First-principles data

Within HSE06@PBE, a two-dimensional structure of hafnium zirconium sulfide (HfZrS4) (uniaxially strained by +2.4% along a shortest lattice vector) is found to have a calculated band gap of 2.22 eV.

orthorhombic CsGeI2Br (Pmmm, orthorhombic) (uniaxial ε_[100] = +2%, ε⊥ = 0) was studied in PBE, where its mean distance to the nearest neighbour equals 3.162 Å, its shortest distance from Br to its first shell of neighbours equals 2.764 Å and its longest distance from Br to its first shell of neighbours equals 2.764 Å.

hexagonal SiGe (P63/mmc, hexagonal) was studied in PBEsol, where its density of states within about 0.2 eV of the Fermi level equals 0.363 states/eV per atom, its mean Fermi velocity equals 11.16 10⁵ m/s, its shear modulus (Hill average) equals 28.10 GPa, its Young's modulus (Hill average) equals 75.58 GPa and its energy relative to the Cm structure equals 266.0 meV/atom.

Within rev-vdW-DF2, AlGa2N3 (Imm2) (+0.5% biaxial strain in the (001) plane) is found to have an energy relative to the unstrained cell of 0.392 meV/atom and a mean in-plane stress, positive in tension of 1.283 GPa.